First-principles data

Crystal & System & Method & Remark & Result \\
\hline
In-doped 3C-SiC (F-43m) with 3.7% of the C sites substituted (1.8×10²¹ cm⁻³) & neutral dopants on a regular lattice, r2SCAN cell of the dopant-free crystal, SOC off & r²SCAN & not checked against measurements & theoretical mean energy of the second-lowest majority-spin impurity band in the gap (above the valence band edge) 1.84 eV; theoretical bottom of the second-lowest majority-spin impurity band in the gap (above the valence band edge) 1.54 eV; theoretical top of the second-lowest majority-spin impurity band in the gap (above the valence band edge) 2.28 eV; filling of the second-lowest majority-spin impurity band in the gap 88 %; share on In of the second-lowest majority-spin impurity band in the gap 30 %; site-projected weight on the neighbors of In (second in-gap impurity band from the bottom, majority spin) 25 % \\
Mo-substituted SnO$_2$ (P42/mnm, 3.12% of the Sn sublattice, dopant concentration 8.6×10²⁰ cm⁻³) & neutral dopants on a regular lattice, r2SCAN cell of the dopant-free crystal, SOC off & LAK on r2SCAN geometries & not checked against measurements & theoretical mean energy of the second-lowest majority-spin impurity band in the gap (above the valence band edge) 2.14 eV; theoretical bottom of the second-lowest majority-spin impurity band in the gap (above the valence band edge) 2.13 eV; theoretical top of the second-lowest majority-spin impurity band in the gap (above the valence band edge) 2.15 eV; filling of the second-lowest majority-spin impurity band in the gap 98 %; share on Mo of the second-lowest majority-spin impurity band in the gap 71 %; site-projected weight on the neighbors of Mo (second in-gap impurity band from the bottom, majority spin) 19 % \\